| compound | symmetry | system | functional | remark | result | observed |
|---|---|---|---|---|---|---|
| β-silicon nitride | #176 | Hf_Si, lowest-energy configuration for each charge state | DFT-HSE06 | not checked against measurements | transition level ε(1-/0) measured from the VBM 4.73 eV; d(E_T − E_V)/dp, 0/-1 level 9 meV/GPa; pressure coefficient of the (0/-1) transition level relative to the conduction band, as depth below the CBM 5 meV/GPa | - |
| α-quartz SiO2 | P3221 | Be on Si's site, in its lowest form at each charge | DFT-HSE06 | the spin is unsure; not checked against measurements | transition level ε(1-/0) measured from the VBM 2.26 eV | - |
| InN (indium nitride) | - | As_In | HSE06 + a hydrogenic model with r2SCAN's band mass | an unsure finite-size correction; this method missed its lab check | transition level ε(1+/2+) measured from the VBM 0.66 eV; transition level ε(1+/2+) measured down from the CBM 0.02 eV; transition level ε(0/1+) measured from the VBM 0.68 eV; transition level ε(0/1+) measured down from the CBM 0.00 eV | - |
| MgAl2O4 spinel | Fd-3m | As on Al's site | G₀W₀@r2SCAN + r2SCAN relaxation energies | an unsure finite-size correction; a charge may not be stable; the host's gap may be too narrow; not converged with the cell's size; not checked against measurements | transition level ε(3-/2-) measured from the VBM 7.61 eV; transition level ε(4-/3-) measured from the VBM 7.70 eV | - |
| 2H-tungsten disulfide | - | Ruᵢ | DD-RSH-CAM | a lower state may be missing; less sure for a partly filled d or f shell; this method missed its lab check | transition level ε(0/1+) measured from the VBM 0.61 eV; transition level ε(0/1+) measured down from the CBM 1.01 eV; transition level ε(1-/0) measured from the VBM 1.04 eV; transition level ε(1-/0) measured down from the CBM 0.57 eV | - |
| zinc-blende GeSi | - | Ni_Ge | DFT-HSE06 | less sure for a partly filled d or f shell; this method missed its lab check | transition level ε(1-/0) measured from the VBM 0.40 eV; transition level ε(1-/0) measured down from the CBM 0.69 eV | - |
| YAG (YAG) | - | Taᵢ | DD-RSH-CAM | a lower state may be missing; spin-orbit coupling matters here, and is left out; less sure for a partly filled d or f shell; the host's gap may be too wide; this method missed its lab check | transition level ε(1-/1+) measured from the VBM 7.21 eV; transition level ε(1-/1+) measured down from the CBM 0.88 eV | - |
| sinoite (disilicon dinitride oxide) | - | Fe_Si, lowest-energy configuration for each charge state | DD-r2SCAN | not checked against measurements | transition level ε(2-/1-) measured from the VBM 5.70 eV; d(E_T − E_V)/dp, -1/-2 level 26 meV/GPa; pressure coefficient of the (-1/-2) transition level relative to the conduction band, as depth below the CBM 38 meV/GPa | - |
| Zn interstitial in a-LaAlO₃ | - | averaged over cells with only the lowest-energy site of each counted | r2SCAN+rVV10 on r2SCAN geometries | not checked against measurements; a learned potential made the glass | transition level ε(0/2+) measured from the VBM 2.94 eV | - |
| an extra Cu atom in amorphous Si3N4 | - | mean over cells' lowest sites | HSE06 on r2SCAN geometries | not checked against measurements; a learned potential made the glass; the guest binds to a flaw of the glass in some cells; a charge between them is left out, as it didn't stay on the guest | transition level ε(1-/1+) measured from the VBM 2.57 eV | - |
| 4H-silicon carbide | - | Be_C, substitutional site 2a, coordination number 4 with Si ligands, mean bond length at the site 1.89 Å | DD-RSH-CAM | - | transition level ε(1-/0) measured from the VBM 1.81 eV; transition level ε(1-/0) measured down from the CBM 1.53 eV; transition level ε(2-/1-) measured from the VBM 2.35 eV; transition level ε(2-/1-) measured down from the CBM 0.98 eV | SiC (6H, P63mc): defect level above the valence band 0.6 eV (for Be, acceptor, deep Be centres with adjacent C vacancy); SiC (phase not stated): defect level above the valence band 0.6 eV (3e+17 carriers per cm³, for Be, 100 to 400 K, acceptor, electrical measurements), defect level above the valence band 0.42 eV (for Be, Hall mobility, acceptor, one of two levels of double acceptor, simplified analysis, Hall measurements) |
| AlN (aluminum nitride) | - | B_Al–O_N complex, lowest-energy configuration for each charge state | DFT-HSE06 | not checked against measurements | transition level ε(1-/0) measured from the VBM 5.06 eV; d(E_T − E_V)/dp, 0/-1 level 16 meV/GPa; pressure coefficient of the (0/-1) transition level relative to the conduction band, as depth below the CBM 28 meV/GPa | - |